Fe3TlSe3 in P63/m (spins alternating (0001) planes) was studied in DFT (PBE), where its net moment equals 0.00 μB/atom.

Within PET-OMat-S (machine-learned potential), GaBP2 in P-6m2, no. 187 (remark: doubtful: it includes the strain energy of another functional's geometry) is found to have an energy of formation of 0.48 eV/atom.

Within DFT (PBE), MgGa2P2 in P63/mmc, no. 194 is found to have a volume of 19.7 Å³/atom.

YSc2InN4 in Pmm2, no. 25 ((001) biaxial strain, ε = +1%) was studied in r2SCAN meta-GGA, where its lattice constant a equals 3.324 Å, its lattice constant b equals 4.708 Å, its lattice constant c equals 6.536 Å, its density equals 5.677 g/cm³, its mean distance to the nearest neighbour equals 2.290 Å and its shortest distance from In to its first shell of neighbours equals 2.351 Å.